Computed values

formula  symmetry  system  theory  remark  substitution energy E_sub [eV]
beta-molybdenum diboride  -  substitutional sulfur impurity at the boron site (SB) (site 2 of 2), 1 in 16  OFR2  doubtful: it includes the strain energy of another functional's geometry  5.85
In3Al3P5As  P1  Cd substituting for In (site 2 of 3), 1 in 6  PET-OMat-S (machine-learned potential)  -  0.80